Calculated properties

- the reaction Mo(Cp)* + H* → Mo* + CpH* on Mo(111): harmonic transition-state theory on RPBE//rev-vdW-DF2 (remark: only an estimate, as no saddle converged) log10 of the forward rate constant in s⁻¹ at 200 °C, per site at unit coverages -13.8, log10 of the forward rate constant in s⁻¹ at 300 °C, per site at unit coverages -9.2, log10 of the forward rate constant in s⁻¹ at 400 °C, per site at unit coverages -6.0, log10 of the reverse reaction rate per site in s⁻¹ at unit coverages and 300 °C 5.4
- Si2Cl6(ads) → SiCl2SiCl3(ads) + Cl(ads) on MoSi2(112) (tetragonal, Si termination, O precoverage 9.7 nm⁻²), surface cell area 1.24 nm²: harmonic transition-state theory on rev-vdW-DF2 (remark: this method missed its lab check on clean surfaces' barriers; the surface itself rearranges; the layer rearranges into a lower form than its reference; the layer has a lower arrangement that the search missed; counts from the reactant's rearranged layer; the search may have missed a lower arrangement of the layer; may include a further rebuilding of the surface; the barrier may be too low, as DFT didn't follow the whole path) decadic logarithm of the forward rate coefficient in s⁻¹ at 200 °C 1.7, decadic logarithm of the forward rate coefficient in s⁻¹ at 300 °C 3.7, decadic logarithm of the forward rate coefficient in s⁻¹ at 400 °C 5.1, log10 of the reverse reaction rate per site in s⁻¹ at unit coverages and 300 °C -6.5
- formation of HCl* and Al* from AlCl* and H* on the Al-terminated RuAl (100) facet: harmonic transition-state theory on optB88-vdW//rev-vdW-DF2 (remark: the same calculation in rev-vdW-DF2 missed its lab check on barriers; the path may rise further; only an estimate, as no saddle converged) log10 of the forward rate constant in s⁻¹ at 200 °C, per site at unit coverages -6.0, log10 of the forward rate constant in s⁻¹ at 300 °C, per site at unit coverages -2.4, log10 of the forward rate constant in s⁻¹ at 400 °C, per site at unit coverages 0.1
- loss of one I atom from adsorbed CH3I to the surface, forming CH3* and I*, on Al-terminated CuAl2(001) (θ phase): harmonic transition-state theory on optB88-vdW//rev-vdW-DF2 (remark: the same calculation in rev-vdW-DF2 missed its lab check on barriers) decadic logarithm of the forward rate coefficient in s⁻¹ at 200 °C 6.6, decadic logarithm of the forward rate coefficient in s⁻¹ at 300 °C 7.6, decadic logarithm of the forward rate coefficient in s⁻¹ at 400 °C 8.3, log10 of the reverse reaction rate per site in s⁻¹ at unit coverages and 300 °C -7.4, log10 of the reactive sticking probability at 300 °C -2.6
- the reaction CH3NC(CH3)NCH* → CH3NC(CH3)NC* + H* on Ru(0001): harmonic transition-state theory on rev-vdW-DF2 (remark: this method missed its lab check on barriers) decadic logarithm of the forward rate coefficient in s⁻¹ at 200 °C 7.9, decadic logarithm of the forward rate coefficient in s⁻¹ at 300 °C 8.8, decadic logarithm of the forward rate coefficient in s⁻¹ at 400 °C 9.4, log10 of the reverse reaction rate per site in s⁻¹ at unit coverages and 300 °C 7.3
- Nb(CH3)3Cl2(a) → Nb(CH2)(CH3)2Cl2(a) + H(a) on the Si-terminated (10-12) face of NbSi2: harmonic transition-state theory on r2SCAN+rVV10//rev-vdW-DF2 (remark: the same calculation in rev-vdW-DF2 missed its lab check on barriers; the barrier may be too low, as DFT didn't follow the whole path) decadic logarithm of the forward rate coefficient in s⁻¹ at 200 °C 8.6, decadic logarithm of the forward rate coefficient in s⁻¹ at 300 °C 9.3, decadic logarithm of the forward rate coefficient in s⁻¹ at 400 °C 9.9, log10 of the reactive sticking probability at 300 °C 0.0
- reaction CH3CH(CH3)NC(CH3)NC(CH3)CH3(a) → CH3CH(CH3)NC(CH3)NC(CH2)CH3(a) + H(a) on δ-Ni2Si(100), Ni termination, b < a < c axis convention: harmonic transition-state theory on RPBE//rev-vdW-DF2 decadic logarithm of the forward rate coefficient in s⁻¹ at 200 °C 5.9, decadic logarithm of the forward rate coefficient in s⁻¹ at 300 °C 7.0, decadic logarithm of the forward rate coefficient in s⁻¹ at 400 °C 7.8, log10 of the reverse reaction rate per site in s⁻¹ at unit coverages and 300 °C 8.0, log10 of the reactive sticking probability at 300 °C -8.2
- elementary step C2H4* → CH2CH* + H* on CH3C-covered Ir(111) with 3.9 preadsorbed CH3C per nm², surface cell area 1.03 nm²: harmonic transition-state theory on r2SCAN+rVV10//rev-vdW-DF2 (remark: the same calculation in rev-vdW-DF2 missed its lab check on clean surfaces' barriers) decadic logarithm of the forward rate coefficient in s⁻¹ at 200 °C 9.5, decadic logarithm of the forward rate coefficient in s⁻¹ at 300 °C 10.0, decadic logarithm of the forward rate coefficient in s⁻¹ at 400 °C 10.4, log10 of the reverse reaction rate per site in s⁻¹ at unit coverages and 300 °C 7.6
- the reaction Co(tmeda)* → Co* + tmeda* on Co(0001), tmeda: tetramethylethylenediamine: harmonic transition-state theory on r2SCAN+rVV10//rev-vdW-DF2 (remark: the same calculation in rev-vdW-DF2 missed its lab check on barriers) decadic logarithm of the forward rate coefficient in s⁻¹ at 200 °C -3.8, decadic logarithm of the forward rate coefficient in s⁻¹ at 300 °C -0.9, decadic logarithm of the forward rate coefficient in s⁻¹ at 400 °C 1.2, log10 of the reverse reaction rate per site in s⁻¹ at unit coverages and 300 °C 7.3
- Mo(NH3)(CO)3* → Mo(NH2)(CO)3* + H* on the Mo/N-terminated β-Mo2N(001) surface: harmonic transition-state theory on r2SCAN+rVV10//rev-vdW-DF2 (remark: the same calculation in rev-vdW-DF2 missed its lab check on barriers) decadic logarithm of the forward rate coefficient in s⁻¹ at 200 °C -0.6, decadic logarithm of the forward rate coefficient in s⁻¹ at 300 °C 1.8, decadic logarithm of the forward rate coefficient in s⁻¹ at 400 °C 3.5, log10 of the reverse reaction rate per site in s⁻¹ at unit coverages and 300 °C -1.5
- CHC(O)CHC(C)O(ads) → CC(O)CHC(C)O(ads) + H(ads) on the Rh(211) surface: harmonic transition-state theory on RPBE//rev-vdW-DF2 decadic logarithm of the forward rate coefficient in s⁻¹ at 200 °C 9.3, decadic logarithm of the forward rate coefficient in s⁻¹ at 300 °C 10.0, decadic logarithm of the forward rate coefficient in s⁻¹ at 400 °C 10.6, log10 of the reverse reaction rate per site in s⁻¹ at unit coverages and 300 °C 3.7
- the reaction Si2H6* → 2 SiH3* on Si-terminated C54-TiSi2(111) precovered with 3.7 N(CH3)2 per nm², 1.36 nm² cell: harmonic transition-state theory on RPBE//rev-vdW-DF2 (remark: an adsorbed state may be short-lived; it may split as it lands; the layer rearranges into a higher form than its reference, and a lower one may exist; the reactant is unbound in this method, so this means little) decadic logarithm of the forward rate coefficient in s⁻¹ at 200 °C -6.6, decadic logarithm of the forward rate coefficient in s⁻¹ at 300 °C -3.6, decadic logarithm of the forward rate coefficient in s⁻¹ at 400 °C -1.5